Simulation summary

NaMgAs (P4/nmm)
functional: r2SCAN shifted to the HSE06 gap
calculated absorption edge offset above E_g: 0.05 eV
direct absorption onset at α = 10 μm⁻¹: 2.97 eV
direct absorption coefficient at 589 nm: 2.8 per μm
ideal solar conversion efficiency of a 0.5 micron thick PV cell without phonon-assisted absorption: 25.1 %

Ag2NpI8 (C2/m)
functional: r2SCAN+rVV10 shifted to the HSE06 gap
calculated absorption edge offset above E_g: 0.08 eV
direct absorption onset at α = 10 μm⁻¹: 2.54 eV
direct absorption coefficient at 589 nm: 5.2 per μm
ideal solar conversion efficiency of a 0.5 micron thick PV cell without phonon-assisted absorption: 24.6 %

Mg3HfTi2N6 (C2/m)
functional: r2SCAN shifted to the HSE06 gap
calculated absorption edge offset above E_g: 1.24 eV
direct absorption onset at α = 10 μm⁻¹: 2.98 eV
direct absorption coefficient at 589 nm: 0.00 per μm
ideal solar conversion efficiency of a 0.5 micron thick PV cell without phonon-assisted absorption: 4.5 %

MnPt2Se6 (C2/m)
functional: r2SCAN+rVV10 shifted to the HSE06 gap
calculated absorption edge offset above E_g: 0.29 eV
direct absorption onset at α = 10 μm⁻¹: 1.12 eV
direct absorption coefficient at 589 nm: 46 per μm
ideal solar conversion efficiency of a 0.5 micron thick PV cell without phonon-assisted absorption: 8.8 %

C20H22CdN8O6 (P-1)
functional: r2SCAN+rVV10 shifted to the HSE06 gap
calculated absorption edge offset above E_g: 0.08 eV
direct absorption onset at α = 10 μm⁻¹: 2.92 eV
direct absorption coefficient at 589 nm: 0.00 per μm
ideal solar conversion efficiency of a 0.5 micron thick PV cell without phonon-assisted absorption: 4.9 %

NaFeUN3 (P21/m)
functional: r2SCAN shifted to the HSE06 gap
calculated absorption edge offset above E_g: 0.08 eV
direct absorption onset at α = 10 μm⁻¹: 2.56 eV
direct absorption coefficient at 589 nm: 0.00 per μm
ideal solar conversion efficiency of a 0.5 micron thick PV cell without phonon-assisted absorption: 14.5 %

Cs3LaAc2Te6 (C2/m)
functional: r2SCAN+rVV10 shifted to the HSE06 gap
calculated absorption edge offset above E_g: 0.39 eV
direct absorption onset at α = 10 μm⁻¹: 2.92 eV
direct absorption coefficient at 589 nm: 0.00 per μm
ideal solar conversion efficiency of a 0.5 micron thick PV cell without phonon-assisted absorption: 6.1 %

Fr2LiAs (Cmcm)
functional: r2SCAN+rVV10 shifted to the HSE06 gap
calculated absorption edge offset above E_g: 0.44 eV
direct absorption onset at α = 10 μm⁻¹: 2.13 eV
direct absorption coefficient at 589 nm: 7.9 per μm
ideal solar conversion efficiency of a 0.5 micron thick PV cell without phonon-assisted absorption: 19.8 %

Tm3CuO6 (P-1)
functional: r2SCAN shifted to the HSE06 gap
remark: 4f levels left out
calculated absorption edge offset above E_g: 0.32 eV
direct absorption onset at α = 10 μm⁻¹: 2.86 eV
direct absorption coefficient at 589 nm: 0.00 per μm
ideal solar conversion efficiency of a 0.5 micron thick PV cell without phonon-assisted absorption: 10.9 %

Bi2S3 (R-3c)
functional: r2SCAN+rVV10 shifted to the HSE06 gap
calculated absorption edge offset above E_g: 0.36 eV
direct absorption onset at α = 10 μm⁻¹: 2.36 eV
direct absorption coefficient at 589 nm: 3.4 per μm
ideal solar conversion efficiency of a 0.5 micron thick PV cell without phonon-assisted absorption: 19.6 %

ZnNiFeO(PO4)2 (Pnma)
functional: r2SCAN+U shifted to the HSE06 gap
calculated absorption edge offset above E_g: 0.00 eV
direct absorption onset at α = 10 μm⁻¹: 1.07 eV
direct absorption coefficient at 589 nm: 8.7 per μm
ideal solar conversion efficiency of a 0.5 micron thick PV cell without phonon-assisted absorption: 32.0 %

C8H24FeN2Se10Sn4 (I-4)
functional: r2SCAN+rVV10 shifted to the HSE06 gap
calculated absorption edge offset above E_g: 0.02 eV
direct absorption onset at α = 10 μm⁻¹: 2.27 eV
direct absorption coefficient at 589 nm: 2.2 per μm
ideal solar conversion efficiency of a 0.5 micron thick PV cell without phonon-assisted absorption: 20.9 %

Hg3In4Cl4 (Amm2)
functional: r2SCAN+rVV10 shifted to the HSE06 gap
calculated absorption edge offset above E_g: 0.32 eV
direct absorption onset at α = 10 μm⁻¹: 1.75 eV
direct absorption coefficient at 589 nm: 22 per μm
ideal solar conversion efficiency of a 0.5 micron thick PV cell without phonon-assisted absorption: 22.3 %

NaTaSeS (P63mc)
functional: r2SCAN shifted to the HSE06 gap
calculated absorption edge offset above E_g: 0.86 eV
direct absorption onset at α = 10 μm⁻¹: 1.89 eV
direct absorption coefficient at 589 nm: 23 per μm
ideal solar conversion efficiency of a 0.5 micron thick PV cell without phonon-assisted absorption: 11.2 %

CsRbSn2As2 (P3m1)
functional: r2SCAN+rVV10 shifted to the HSE06 gap
calculated absorption edge offset above E_g: 0.16 eV
direct absorption onset at α = 10 μm⁻¹: 2.08 eV
direct absorption coefficient at 589 nm: 11 per μm
ideal solar conversion efficiency of a 0.5 micron thick PV cell without phonon-assisted absorption: 19.7 %

IrSe2F (P3m1)
functional: r2SCAN shifted to the HSE06 gap + SOC
calculated absorption edge offset above E_g: 0.55 eV
direct absorption onset at α = 10 μm⁻¹: 2.37 eV
direct absorption coefficient at 589 nm: 0.00 per μm
ideal solar conversion efficiency of a 0.5 micron thick PV cell without phonon-assisted absorption: 12.6 %

Ga2S3 (C2/m)
functional: r2SCAN+rVV10 shifted to the HSE06 gap
calculated absorption edge offset above E_g: 0.32 eV
direct absorption onset at α = 10 μm⁻¹: 4.21 eV
direct absorption coefficient at 589 nm: 0.00 per μm
ideal solar conversion efficiency of a 0.5 micron thick PV cell without phonon-assisted absorption: 7.6 %

Tl2AuBr4 (P4/mmm)
functional: r2SCAN+rVV10 shifted to the HSE06 gap
calculated absorption edge offset above E_g: 0.08 eV
direct absorption onset at α = 10 μm⁻¹: 1.41 eV
direct absorption coefficient at 589 nm: 0.18 per μm
ideal solar conversion efficiency of a 0.5 micron thick PV cell without phonon-assisted absorption: 20.3 %

SrCaRu2O8 (P-3m1)
functional: r2SCAN shifted to the HSE06 gap
calculated absorption edge offset above E_g: 0.11 eV
direct absorption onset at α = 10 μm⁻¹: 2.78 eV
direct absorption coefficient at 589 nm: 0.00 per μm
ideal solar conversion efficiency of a 0.5 micron thick PV cell without phonon-assisted absorption: 9.4 %

RuAsSe (P21)
functional: r2SCAN shifted to the HSE06 gap
calculated absorption edge offset above E_g: 0.22 eV
direct absorption onset at α = 10 μm⁻¹: 1.98 eV
direct absorption coefficient at 589 nm: 18 per μm
ideal solar conversion efficiency of a 0.5 micron thick PV cell without phonon-assisted absorption: 21.1 %

LaMoB4 (Pbam)
functional: r2SCAN shifted to the HSE06 gap
calculated absorption edge offset above E_g: 0.12 eV
direct absorption onset at α = 10 μm⁻¹: 0.93 eV
direct absorption coefficient at 589 nm: 48 per μm
ideal solar conversion efficiency of a 0.5 micron thick PV cell without phonon-assisted absorption: 12.3 %

ScSe2 (C2/m)
functional: r2SCAN shifted to the HSE06 gap
calculated absorption edge offset above E_g: 0.10 eV
direct absorption onset at α = 10 μm⁻¹: 2.55 eV
direct absorption coefficient at 589 nm: 2.0 per μm
ideal solar conversion efficiency of a 0.5 micron thick PV cell without phonon-assisted absorption: 19.9 %

barium indium oxide (P4/mmm)
functional: r2SCAN shifted to the HSE06 gap
calculated absorption edge offset above E_g: 0.89 eV
direct absorption onset at α = 10 μm⁻¹: 4.34 eV
direct absorption coefficient at 589 nm: 0.00 per μm
ideal solar conversion efficiency of a 0.5 micron thick PV cell without phonon-assisted absorption: 8.5 %

Li3IrF7 (Cm)
functional: r2SCAN shifted to the HSE06 gap
calculated absorption edge offset above E_g: 0.04 eV
direct absorption onset at α = 10 μm⁻¹: 2.31 eV
direct absorption coefficient at 589 nm: 0.00 per μm
ideal solar conversion efficiency of a 0.5 micron thick PV cell without phonon-assisted absorption: 6.6 %

AgAsS2 (C2/c)
functional: r2SCAN shifted to the HSE06 gap
calculated absorption edge offset above E_g: 0.12 eV
direct absorption onset at α = 10 μm⁻¹: 2.76 eV
direct absorption coefficient at 589 nm: 0.00 per μm
ideal solar conversion efficiency of a 0.5 micron thick PV cell without phonon-assisted absorption: 11.1 %

lanthanum fluoride sulfide (P-6m2)
functional: r2SCAN shifted to the HSE06 gap
calculated absorption edge offset above E_g: 0.03 eV
direct absorption onset at α = 10 μm⁻¹: 3.94 eV
direct absorption coefficient at 589 nm: 0.00 per μm
ideal solar conversion efficiency of a 0.5 micron thick PV cell without phonon-assisted absorption: 10.3 %

BaGa2UBr8 (P2/m)
functional: r2SCAN+U shifted to the HSE06 gap
calculated absorption edge offset above E_g: 0.18 eV
direct absorption onset at α = 10 μm⁻¹: 4.63 eV
direct absorption coefficient at 589 nm: 0.00 per μm
ideal solar conversion efficiency of a 0.5 micron thick PV cell without phonon-assisted absorption: 12.0 %

Li2Tl3MoF9 (P-3m1)
functional: r2SCAN+U shifted to the HSE06 gap
calculated absorption edge offset above E_g: 0.58 eV
direct absorption onset at α = 10 μm⁻¹: 5.19 eV
direct absorption coefficient at 589 nm: 0.00 per μm
ideal solar conversion efficiency of a 0.5 micron thick PV cell without phonon-assisted absorption: 4.2 %

Rb4Cu2BiSb (Amm2)
functional: r2SCAN+rVV10 shifted to the HSE06 gap
calculated absorption edge offset above E_g: 0.61 eV
direct absorption onset at α = 10 μm⁻¹: 2.34 eV
direct absorption coefficient at 589 nm: 1.7 per μm
ideal solar conversion efficiency of a 0.5 micron thick PV cell without phonon-assisted absorption: 16.1 %

RaIrF6 (R-3)
functional: r2SCAN shifted to the HSE06 gap
calculated absorption edge offset above E_g: 0.07 eV
direct absorption onset at α = 10 μm⁻¹: 5.42 eV
direct absorption coefficient at 589 nm: 0.00 per μm
ideal solar conversion efficiency of a 0.5 micron thick PV cell without phonon-assisted absorption: 4.7 %

Li3Y2ScTe6 (C2/m)
functional: r2SCAN+rVV10 shifted to the HSE06 gap
calculated absorption edge offset above E_g: 0.85 eV
direct absorption onset at α = 10 μm⁻¹: 2.47 eV
direct absorption coefficient at 589 nm: 0.00 per μm
ideal solar conversion efficiency of a 0.5 micron thick PV cell without phonon-assisted absorption: 9.2 %

BaAgSbSe3 (C2/c)
functional: r2SCAN+rVV10 shifted to the HSE06 gap
calculated absorption edge offset above E_g: 0.08 eV
direct absorption onset at α = 10 μm⁻¹: 2.17 eV
direct absorption coefficient at 589 nm: 8.7 per μm
ideal solar conversion efficiency of a 0.5 micron thick PV cell without phonon-assisted absorption: 25.9 %